Calculated properties

* elementary step SiI3* + * → SiI2* + I* on tetragonal WSi2(112) with Si termination: rev-vdW-DF2 (remark: not checked against measurements; a pose with a barely broken bond is lower) reaction energy for separately adsorbed reactants and products -0.57 eV
* intermediate in the aqueous cleavage of the Ga-O bond of Ga(OH)2(H2O)-OZn(OH)(H2O)2 (a cluster model of an oxide of In, Ga, Zn or Sn, such as IGZO or ITO) by HF2⁻, 3 further explicit waters, etchant at 1 mol/L, a path on which the metal first binds the new group; at this point: with the bond whole and a new group other than water on the metal: ωB97M-V/SMD//B3LYP-D4 WBI(Ga–O_leaving) 0.59, IAO atomic charge at the Ga centre 1.40 e, leaving-oxygen IAO charge -0.98 e, Wiberg bond index of the newly formed Ga–F bond 0.57
* unmodified α-Al2O3(0001) surface, etch step CH3F(g) → CH3 (on 1 O) + F (on 1 Al) (CH3F breaking its C-F bond), 1.37 nm² surface cell: r2SCAN+rVV10 ZPVE correction to the activation barrier from the adsorbed state -0.09 eV, ZPE(TS) − ZPE(separated reactants) -0.02 eV, zero-point energy correction to the pre-reaction adsorption energy 0.07 eV, zero-point contribution to the reaction energy, referenced to the separated reactants and taken to the product 0.08 eV
* low quartz (silica), germanium–oxygen defect pair (Ge(Si)–O(i)), charge 0, atom: O with 1 O at 1.48 Å and 1 Ge at 1.77 Å, bonded to the defect's own O: PBEsol ΔSCF on r2SCAN geometries (remark: such values missed their lab check) ΔEB(O 1s) relative to the perfect crystal 0.84 eV
* the gas-phase reaction Nb(NMe2)5 + SiH4 → NbH(NMe2)4 + SiH3(NMe2): ωB97M(2)//PBE0-D3(BJ) (remark: not checked against measurements) 298 K reaction enthalpy 24.3 kJ/mol
* gas-phase dissociative ionization e⁻ + ZrCl3(SMe) → ZrCl2(SMe)⁺ + Cl + 2 e⁻: CCSD(T)//ωB97X-D3(BJ) (remark: not checked against measurements) thermochemical threshold at 0 K 12.23 eV
* gas-phase reaction Y(OMe)3 → YH(OMe)2 + HCHO: transition-state theory on ωB97M-V//PBE0-D3(BJ) (remark: not checked against measurements; the saddle lies below the separated products) log10 k_uni (s⁻¹) in the high-pressure limit at 200 °C -11.0, log10 k_uni (s⁻¹) in the high-pressure limit at 300 °C -5.9, log10 k_uni (s⁻¹) in the high-pressure limit at 400 °C -2.4
* wurtzite Ga0.75Sc0.25N alloyed with Y at 2.08% of the cation sites, stress-free, Ga35Sc12YN48 SQS supercell, one configuration: r2SCAN+rVV10 effective CN of N 3.9, d_mean(N), bond length 1.983 Å
* ZnMe2 adsorbed on bare Cu(111), coverage 1.14 per nm², reacted: split into ZnCH3 (on Cu) and CH3 (on Cu), 1 Zn-C bond opened: r2SCAN+rVV10 net Bader charge of the original adsorbate species -0.18 e, work function shift upon adsorption -0.30 eV
* Mg-doped zinc-blende ZnO (4.17% of cations replaced), stress-free, Zn46Mg2O48 SQS supercell, one configuration: r2SCAN+rVV10 crystal volume per cation-sublattice site 23.39 Å³
* ZnO (zinc oxide), calcium substituting for zinc (CaZn): r²SCAN closest calcium–oxygen distance, charge state 0 2.19 Å, Ca displacement from the ideal lattice site, charge state 0 0.02 Å
* substrate-free ZrO2 film 5 cation layers thick, cut parallel to the (101) plane of the monoclinic P21/c crystal, uncovered surfaces: one-shot HSE06 on r2SCAN+rVV10 orbitals and geometries (remark: not checked against measurements; the k-mesh can miss a band edge) two-surface average ionization energy (IE) 7.36 eV, E_vac − E_CBM averaged over both faces 1.71 eV, calculated bandgap (counting any surface states) 5.65 eV
* trigonal Ta2C (tantalum hemicarbide) in P-3m1, vacancy-mediated tantalum self-diffusion, self-diffusion: r²SCAN ground-state relaxation volume -2.5 Å³, saddle-point relaxation volume -2.9 Å³
* clean (110) surface of molybdenum, reaction MoCl5 → MoCl4* + Cl* at a full inhibitor layer of benzaldehyde (bound by benzaldehyde → C7H5O* + ½ H2; 2.0 per nm²), less one molecule per cell,, 1.54 nm² supercell: r2SCAN+rVV10 (remark: not checked against measurements; other bonds change too) ΔE, separated reactants → adsorbed products -7.38 eV
* Al on Mo's site in free-standing monolayer 2H-MoTe2: HSE (remark: a lower bound, as the guest's own compounds aren't counted; not checked against measurements) E_f (q = 0, Mo-rich, μ_Al = μ(fcc Al)) 2.24 eV, E_f (q = 0, Te-rich, μ_Al = μ(fcc Al)) 1.24 eV
* 4H-silicon carbide, phosphorus–nitrogen defect pair (P(Si)–N(i)), 4H polytype, charge +1, spin 1/2, on the quasi-cubic site of Si, about C1 symmetry, nucleus: Si with 1 N at 1.72 Å and 3 C at 1.84 to 1.91 Å, 2.53 Å from the atom with the most spin, mean of 2 alike: PBEsol on HSE06 geometries N↑ − N↓ in the atom's Voronoi cell 0.026 electrons
* the reaction Al(N(CH3)2)2* + TaI5* → Al(N(CH3)2)2I* + TaI4* on Al-terminated Al3Ta(110): r2SCAN+rVV10//rev-vdW-DF2 (remark: the same calculation in rev-vdW-DF2 missed its lab check) activation barrier from reactants adsorbed at infinite separation 0.15 eV
* GaAs (gallium arsenide), ruthenium substituting for gallium (RuGa), +1 charge state, excluding phonon scattering by free carriers: PBEsol (partly with r2SCAN force constants) + T-matrix and Boltzmann transport (remark: the same calculation in r2SCAN missed its lab check on dopants that give free carriers; the defect's scattering is probably a little low; from a small supercell, whose images affect the defect strongly) threshold defect concentration (10% decrease in lattice thermal conductivity κ_lat, 300 K) 4.6e+19 cm^-3, threshold defect concentration (50% decrease in lattice thermal conductivity κ_lat, 300 K) 7.5e+20 cm^-3
* GaN (gallium nitride), iron–vacancy defect pair (FeGa–VN), charge +3, spin 5/2, about C3v symmetry, nucleus: Ga with 4 N at 1.93 to 1.95 Å, 5.0 Å from the atom with the most spin, mean of 3 alike: DD-PBE0 on HSE06 geometries (remark: the isotropic part lacks core polarization) A_iso(⁶⁹Ga) 0.41 MHz, axial hyperfine coupling constant b of ⁶⁹Ga (with A∥ = a + 2b) 0.14 MHz
* N vacancy with added Cl near the interface of SiO2 on Si3N4, 1.1 Å deep in a-SiO2, measured from interface 1: r²SCAN (remark: one site in one model; shallow levels aren't counted) preferred charge state for a Fermi level at the valence band top of amorphous Si3N4 2 e
* isolated neutral Mo–Cs diatomic system, lowest state identified, spin-unrestricted SCF: scalar-relativistic r2SCAN ⟨S²⟩ at 0.35 Å 0.75, ⟨S²⟩ at 0.4 Å 3.76, ⟨S²⟩ at 0.45 Å 3.76, ⟨S²⟩ at 0.5 Å 3.76, ⟨S²⟩ at 0.6 Å 0.75, ⟨S²⟩ at 0.7 Å 3.79
* cubic boron arsenide, carbon interstitial (C(i)), charge state +1, 1 unpaired electron, free-carrier scattering neglected, defect concentration 1 × 10²⁰ cm⁻³: PBEsol (partly with r2SCAN force constants) + T-matrix and Boltzmann transport (remark: the same calculation in r2SCAN missed its lab check on dopants that give free carriers; leaves out scattering by the defect's spin or reorientation; from a small supercell, whose images affect the defect strongly) lattice thermal conductivity κL at room temperature with the defect modeled as a massless force-constant perturbation 154 W m⁻¹ K⁻¹
* B/Y co-substituted wurtzite AlN with cation-site fractions of 8.33% B and 8.33% Y, stress-free, Al40B4Y4N48 SQS supercell, one configuration: r²SCAN open-circuit LA velocity along c, vL^D 10.07 km s⁻¹
* overall reaction TaI5(g) + (13/4) SiH3CH3(g) = TaSi2(s) + (5/4) SiI4(g) + (13/4) H2(g) + (13/4) CH4(g): ωB97M(2) with measured sublimation enthalpies and rev-vdW-DF2's formation energy of the solid (remark: the same calculation in ωB97M-V missed its lab check) ΔrH(298 K) -2.32 eV
* zincblende zinc sulfide, arsenic substituting for sulfur (AsS): HSE (remark: not checked against measurements) lowest stable defect charge state -1 e
* In-Ga-Zn oxide (amorphous, 4:2:3 metal atomic ratio), In atom (bonded to 5 O; 2.33 Å from the defect) at interstitial H (charge -1; as a hydroxyl; nearest metals In at 2.3 Å, In at 2.5 Å, Zn at 2.5 Å, In at 2.6 Å and In at 2.8 Å): LAK on r2SCAN geometries (remark: such values missed their lab check, which had only other elements; a learned potential made the glass; metals trap two of the electrons, and in HSE06 such forms are almost never as stable as charge +1; the sign means little, as η is near 1) ¹¹⁵In quadrupolar coupling constant C_Q 237 MHz
* In-Ga-Zn oxide (amorphous, 2:3:1 metal atomic ratio), O atom (bonded to 2 In and 1 Zn; 2.83 Å from the defect) at interstitial H (charge -1; as H on metal; nearest metals In at 1.8 Å, In at 2.1 Å, Ga at 2.9 Å, In at 3.0 Å and Ga at 3.4 Å): r²SCAN (remark: not checked against measurements; a learned potential made the glass; usually not the lowest form at this charge; without the cell's charged background, about 0.2 eV higher per unit of positive charge; with the core hole its sign may differ) O 1s binding energy shift in the initial-state approximation, relative to the O mean in the pristine film -0.54 eV, initial-state oxygen 1s core-electron binding energy minus that of the same atom without the defect -0.11 eV
* Ru(CH2CHCHCH2) + O → Ru(CH2CHCHCH) + OH reaction with all species adsorbed on Ru(10-11): RPBE//rev-vdW-DF2 (remark: this method puts whole depositions too far uphill) reaction energy for separately adsorbed reactants and products 0.34 eV
* amorphous Si3N4 with 4.3 NH2 and 4.3 NH per 100 Å² of surface, reaction Mo(CO)6 → Mo(CO)5* + CO at a full inhibitor layer of butylamine (bound by BuNH2 → C4H11N*; 1.7 per nm²), less one molecule per cell,, 1.16 nm² supercell: r2SCAN+rVV10 (remark: not checked against measurements; its edge-sharing tetrahedra may be unusually reactive; one patch of a glass that a learned potential made; the slab has a lower form) ΔETS (vs. separated reactants) 0.56 eV, activation energy from the adsorbed state 1.15 eV, ΔETS = ETS(with inhibitor) − ETS(without inhibitor), best site on each surface 0.02 eV, ΔE, separated reactants → adsorbed products 0.07 eV, overall reaction energy, separated reactants to separated products 0.08 eV
* clean a-InGaZnO4 slab, C atom (bonded to H and 2 O) of intact adsorbed HCOOH, adsorbate coverage of 0.86 per nm²: r2SCAN+rVV10 (remark: one small patch, and a learned potential made the glass; at best metastable, as a reacted form is lower) interatomic distance between bonded C and H atoms 1.09 Å, minimum C–O bond length 1.24 Å, maximum C–O bond length 1.28 Å, height above the topmost non-hydrogen atom of the adsorbate-free surface 1.0 Å
* V_O in amorphous In-Ga-Zn-O (In:Ga:Zn = 2:1:3 at. ratio), N = 162 atoms, sample 6: r2SCAN + transition-state theory (remark: a learned potential made the glass; not checked against measurements) trap-limited defect diffusivity at 200 °C as log10(D in cm²/s), EF at the CBM, trapping in charge state 0 -13.4
* zinc blende GaN with B on 12.5% of the cation sites, stress-free, one quasi-random Ga42B6N48 cell: HSE06 on r2SCAN+rVV10 geometries (remark: not checked against measurements) ΔEv relative to wurtzite (anion alignment) -0.01 eV, ΔCBM vs. wurtzite, anion alignment -0.17 eV